Calculated properties

the Σ3 (112) symmetric tilt grain boundary about the [1-10] axis in CsCl-type NiAl, with Mo substituting for Ni (areal solute density 1.24 atoms/nm²) was studied in DFT (PBEsol) (remark: not checked against measurements), where its segregation energy at the most favourable site relative to the corresponding bulk NiAl site, negative if bound equals -0.45 eV.